1. KWO3 (P63/mmc), (10-10) surface, another cut: r2SCAN meta-GGA surface energy 0.8 J/m^2